| crystal | space group | theory | average QTAIM charge of Ti [e] | average QTAIM charge of Ta [e] | average QTAIM charge of Nb [e] |
|---|---|---|---|---|---|
| Ti$_{5}$Ta$_{2}$Nb | Fmm2 | r2SCAN | 0.72 | -1.38 | -0.85 |